First-principles data

Co2Ag2Cu in C2/m, (001) face, 16.6 Å thick film by PBEsol+DMFT -> long-time d-shell moment in the paramagnet (maximum over sites) 1.361 μ_B, maximum short-time (τ = 0) d-shell moment 1.765 μ_B, mass enhancement factor 3.721
MnAl2 in Fddd, (010) face, 5.9 Å thick film by PBEsol+DMFT -> long-time d-shell moment in the paramagnet (maximum over sites) 2.702 μ_B, maximum short-time (τ = 0) d-shell moment 3.016 μ_B
TaPd3 in P63/mmc by PBEsol+DMFT -> long-time d-shell moment in the paramagnet (maximum over sites) 0.014 μ_B, maximum short-time (τ = 0) d-shell moment 0.772 μ_B, mass enhancement factor 1.014
ScMnF5 in C2/c, neutral F vacancy (site 1 of 3), 28-atom cell by PBEsol+DMFT -> long-time d-shell moment in the paramagnet (maximum over sites) 4.916 μ_B, maximum short-time (τ = 0) d-shell moment 4.925 μ_B
Fe3Pb2Ge in P-6m2 by PBEsol+DMFT -> long-time d-shell moment in the paramagnet (maximum over sites) 1.422 μ_B, maximum short-time (τ = 0) d-shell moment 2.124 μ_B, mass enhancement factor 3.489
PtNiCu2 in I-4m2 by PBEsol+DMFT -> long-time d-shell moment in the paramagnet (maximum over sites) 0.353 μ_B, maximum short-time (τ = 0) d-shell moment 1.022 μ_B
Ru2RhCoAl4 in R3m by PBEsol+DMFT -> long-time d-shell moment in the paramagnet (maximum over sites) 0.139 μ_B, maximum short-time (τ = 0) d-shell moment 1.358 μ_B
IrPt3Ni3 in R-3, (10-11) face, 11.0 Å thick film by PBEsol+DMFT -> long-time d-shell moment in the paramagnet (maximum over sites) 0.398 μ_B, maximum short-time (τ = 0) d-shell moment 1.077 μ_B, mass enhancement factor 1.494
Ti3MnPt12 in P4/mmm, neutral vacant Pt site (site 3 of 5), 32 atoms per supercell by PBEsol+DMFT -> long-time d-shell moment in the paramagnet (maximum over sites) 4.009 μ_B, maximum short-time (τ = 0) d-shell moment 4.093 μ_B
β-cobalt, Ca on a lattice site, 1 of 27 replaced by PBEsol+DMFT -> long-time d-shell moment in the paramagnet (maximum over sites) 0.757 μ_B, maximum short-time (τ = 0) d-shell moment 1.620 μ_B
RuPtNi2Al2 in P4mm, (110) surface, 3.9 Å film by PBEsol+DMFT -> long-time d-shell moment in the paramagnet (maximum over sites) 0.318 μ_B, maximum short-time (τ = 0) d-shell moment 1.555 μ_B, mass enhancement factor 1.299
Cr3Mn3Te8 in R-3m by PBEsol+DMFT -> long-time d-shell moment in the paramagnet (maximum over sites) 4.136 μ_B, maximum short-time (τ = 0) d-shell moment 4.204 μ_B